Computed values

1. niobium iron silicide (NbFeSi) [Pnma, no. 62]: PBEsol net spin moment 0.00 Bohr magnetons per atom
2. gadolinium platinum boride (GdPt₅B₂) [Cmc2₁, no. 36]: r2SCAN (remark: the magnetic order is undecided) net spin moment 0.00 Bohr magnetons per atom
3. Hg₄SeF₂ [Fmm2, no. 42]: r2SCAN+D4 net spin moment 0.00 Bohr magnetons per atom
4. K2LiLuF6 [Fm-3m]: r2SCAN net spin moment 0.00 Bohr magnetons per atom
5. Cs2CuVSe4 [Fddd]: r2SCAN net spin moment 0.00 Bohr magnetons per atom
6. Lu-Zn compound LuZn₅ [P6/mmm, no. 191]: r2SCAN net spin moment 0.00 Bohr magnetons per atom
7. lanthanum platinum cadmium arsenide (La₄Pt₂Cd₂As₅) [R3̄m, no. 166]: r2SCAN net spin moment 0.00 Bohr magnetons per atom
8. Mn₃C₄Sb [C2/m, no. 12]: r2SCAN+rVV10 net spin moment 0.38 Bohr magnetons per atom
9. CaMg₃GeN₄ [Cm, no. 8]: r2SCAN net spin moment 0.00 Bohr magnetons per atom
10. InGaBr2 [Pmma]: r2SCAN+rVV10 net spin moment 0.00 Bohr magnetons per atom
11. Cs-Pd compound Cs₂Pd [P6₃/mmc, no. 194]: r2SCAN+rVV10 net spin moment 0.00 Bohr magnetons per atom
12. MgCd₂TeO₆ [R3, no. 146]: HSEsol net spin moment 0.00 Bohr magnetons per atom
13. Li3CoO3 [P1]: r2SCAN net spin moment 0.00 Bohr magnetons per atom
14. Tl2Mn3F12 [R-3m]: r2SCAN+U (remark: the magnetic order is undecided) net spin moment 0.65 Bohr magnetons per atom
15. uranium platinum germanide (UPtGe) [P6₃/mmc, no. 194]: r2SCAN net spin moment 0.00 Bohr magnetons per atom
16. Be₄OF₆ [P4₂/nmc, no. 137]: r2SCAN+rVV10 net spin moment 0.00 Bohr magnetons per atom
17. GdTa4C5 [R-3m]: r2SCAN net spin moment 0.70 Bohr magnetons per atom
18. manganese chromium chloride (Mn₂CrCl₆) [C2/m, no. 12]: r2SCAN+U+rVV10 net spin moment 0.67 Bohr magnetons per atom
19. LiNbO3-type ZnTiO₃ [R3c, no. 161]: r2SCAN+rVV10 net spin moment 0.00 Bohr magnetons per atom
20. potassium mercury telluride (K₂HgTe₂) [Pbam, no. 55]: r2SCAN+rVV10 net spin moment 0.00 Bohr magnetons per atom
21. Ba2Cu4Th3S10 [Fmm2]: r2SCAN net spin moment 0.00 Bohr magnetons per atom
22. mercury iodide (HgI₂) [Pa3̄, no. 205]: r2SCAN+D4 net spin moment 0.00 Bohr magnetons per atom
23. cubic double perovskite Ba₂YNbO₆: HSE06 net spin moment 0.00 Bohr magnetons per atom
24. Lu-Th-Pd compound Lu₂ThPd₂ [R3̄, no. 148]: r2SCAN net spin moment 0.00 Bohr magnetons per atom
25. barium vanadium tungsten oxide (Ba₆V₂W₂O₁₇) [R3̄m, no. 166]: r2SCAN net spin moment 0.00 Bohr magnetons per atom
26. Li3Ni2RuO6 [C2/m]: r2SCAN+U net spin moment 0.00 Bohr magnetons per atom
27. Os₂ReS₄Cl₃ [I4/m, no. 87]: PBE net spin moment 0.00 Bohr magnetons per atom
28. CaSO₄ [Cmce, no. 64]: r2SCAN net spin moment 0.00 Bohr magnetons per atom
29. K-Ca-Bi compound KCaBi [P4/nmm, no. 129]: optB86b-vdW net spin moment 0.00 Bohr magnetons per atom
30. CNSeCl [Pnma, no. 62]: r2SCAN+D4 net spin moment 0.00 Bohr magnetons per atom
31. K2URuO6 [Fm-3m]: r2SCAN net spin moment 0.00 Bohr magnetons per atom
32. barium lutetium protactinium oxide (Ba₂LuPaO₆) [R3̄, no. 148]: r2SCAN net spin moment 0.00 Bohr magnetons per atom